Computed values

We ran r2SCAN meta-GGA on a-Sc2Ti2O7 in contact with 4H-SiC (remark: a learned potential made the glass) and found that its insulator density is 3.441 g/cm³ and its insulator's optical permittivity is 4.305.
When La impurity at the W site of the WSi2(110)/Si(001) heterointerface (1.12×10¹⁴ per cm²) is calculated with r2SCAN meta-GGA (remark: another sort of site lies lower; an idealized interface; this method failed its lab check), the segregation energy (from the interior of WSi2) is -5.84 eV and the shift of the electron barrier (doped less clean) is -0.19 eV.
When Hf(0001) on B-ended Ta2B(001) (CuAl2 structure) is calculated with r²SCAN+rVV10, the work of separation is 4.65 J/m², the work of adhesion (at most twice the metal's surface energy) is 4.33 J/m², the contact angle is 0 degrees and the spacing is 1.53 Å.
When a Li3NbO4(110)/ErAuSn(110) junction is calculated with r²SCAN+rVV10, the work of separation is 1.50 J/m², the shortest distance across is 2.18 Å and the interface dipole is -1.26 eV.
We ran r²SCAN+rVV10 with HSE06 band edges on La2O2Se(01-11) on a Ga2Se3(010) substrate and found that its valence offset (film less substrate) is -0.71 eV and its conduction offset (film less substrate) is 0.50 eV.
When a-ZrO2 with an Ir3Al overlayer is calculated with r2SCAN meta-GGA (remark: a learned potential made the glass), the work function of the parted electrode is 4.670 eV and the unrelaxed work of separation is 2.505 J/m².
We ran r²SCAN+rVV10 with HSE06 band edges on the Ni(001)/zircon-structured ZrSiO4(101) interface and found that its electron barrier is 2.82 eV.
We ran r2SCAN meta-GGA on P substituting for Si at the ZrSi2(010)/Si(001) interface (1.69×10¹⁴ per cm²) (remark: an idealized interface; this method failed its lab check) and found that its shift of the electron barrier (doped less clean) is -0.05 eV.
When a Ra(110)/As(0001) junction is calculated with r²SCAN+rVV10, the work of separation is 0.95 J/m², the shortest distance across is 3.25 Å and the contact potential is -2.06 eV.
We ran r2SCAN meta-GGA on a film of Ti2AlC on 4H-SiC(0001) and found that its interface energy is -0.98 J/m².
We ran r²SCAN+rVV10 with HSE06 band edges on the In(101)/β-YF3-structured YF3(111) interface and found that its electron barrier is 3.79 eV.
We ran r²SCAN+rVV10 on a TaMoN(001)/cubic TaN(100) junction and found that its work of separation is 3.64 J/m², its shortest distance across is 2.24 Å and its contact potential is -0.36 eV.
We ran dielectric-dependent PBE0 on a-Sr0.6Sm0.4O1.2 in contact with GaN (remark: a learned potential made the glass; 4f levels left out) and found that its computed insulator gap is 4.630 eV.
When a ScAl3(111)/NiTe2(0001) junction is calculated with r²SCAN+rVV10, the work of separation is 1.24 J/m², the shortest distance across is 2.75 Å and the contact potential is -0.32 eV.
We ran r²SCAN+rVV10 on P6/mmm ScB2(10-11) on Fm-3m CaS(100) (remark: this method failed a lab check: work of separation) and found that its work of separation is 0.84 J/m².
We ran r²SCAN+rVV10 on a Pt2Ge(10-10)/BaNiF6(10-10) junction and found that its shortest distance across is 1.83 Å and its interface dipole is -2.12 eV.
We ran r²SCAN+rVV10 with HSE06 band edges on a MoP(0001) contact to SrZnF4(101) (remark: this method failed a lab check: a barrier's change between two metals on one substrate) and found that its electron barrier is 1.61 eV and its hole barrier is 6.05 eV.
When a Cu2ZnSiS4(110)/CdZnTe2(001) [zincblende (100)] junction is calculated with r²SCAN+rVV10, the work of separation is 0.34 J/m², the shortest distance across is 2.39 Å and the interface dipole is 0.02 eV.
When rhombohedral CuAlO2(01-12) on an AgCuS(010) substrate is calculated with r²SCAN+rVV10 with HSE06 band edges, the valence offset (film less substrate) is -1.17 eV and the conduction offset (film less substrate) is 1.20 eV.
When Sc2O2S(0001) on a cubic ZrO2(111) substrate is calculated with r²SCAN+rVV10 with HSE06 band edges, the valence offset (film less substrate) is 1.21 eV and the conduction offset (film less substrate) is -0.54 eV.
When AgAlSe2(103) on a CuAlTe2(103) substrate, fit 3 is calculated with r²SCAN+rVV10 with dielectric-dependent hybrid r²SCAN band edges (remark: not checked against measurements), the valence offset (film less substrate) is -1.22 eV and the conduction offset (film less substrate) is -0.67 eV.
We ran r²SCAN+rVV10 on a LaMg3(111)/Nb3S4(10-10) junction and found that its work of separation is 1.99 J/m², its shortest distance across is 2.54 Å and its contact potential is -0.06 eV.
We ran r²SCAN+rVV10 with HSE06 band edges on Ni(001) on Ta2O5(100) (B-type pentoxide structure) and found that its electron barrier is 0.99 eV.
We ran r²SCAN+rVV10 on P-4m2 InGaP2(100) [zincblende (110)] on P-4m2 Ga2AsP(100) [zincblende (110)] (remark: not checked against measurements) and found that its valence offset (film less substrate) is -0.13 eV and its conduction offset (film less substrate) is -0.14 eV.
When hexagonal CdS(10-10) on a SrGd2O4(100) substrate is calculated with r²SCAN+rVV10 with HSE06 band edges (remark: 4f levels left out), the valence offset (film less substrate) is -0.43 eV and the conduction offset (film less substrate) is -3.33 eV.
We ran r2SCAN meta-GGA on Si(110)/SiO2 interface with interstitial Na, graded model (0.8×10¹⁴ per cm²) (remark: an idealized interface; this method failed its lab check) and found that its segregation energy (from the interior of Si) is -2.52 eV.
We ran r²SCAN with HSE06 band edges on crystalline WZrC2 on amorphous Al2O3 with 2 O/nm² between them (remark: a learned potential made the glass; doubtful) and found that its hole barrier is 3.439 eV.
We ran HSE06 hybrid DFT on CdZnTe2(112) [zincblende (110)] on an AgAlTe2(110) substrate, fit 2 (remark: not checked against measurements) and found that its valence offset (film less substrate) is 0.02 eV and its conduction offset (film less substrate) is -0.41 eV.
When a Zr3GeO8(001)/NiSi(001) junction is calculated with r²SCAN+rVV10 (remark: this method missed its lab check), the electronic permittivity of the film along the normal is 4.56.
We ran r²SCAN+rVV10 on a ZnSe2(100)/NiF2(110) junction and found that its work of separation is 0.66 J/m², its shortest distance across is 2.21 Å and its interface dipole is -1.26 eV.
When the Nb(110)/rock salt-structured NaF(001) interface is calculated with r²SCAN+rVV10, the spacing is 2.62 Å.
We ran r²SCAN with HSE06's opening on amorphous SiO2/largely crystalline HfO2 with an oxide layer of 50% U and 50% Zr (remark: a learned potential made the glass) and found that its computed slab gap is 2.846 eV.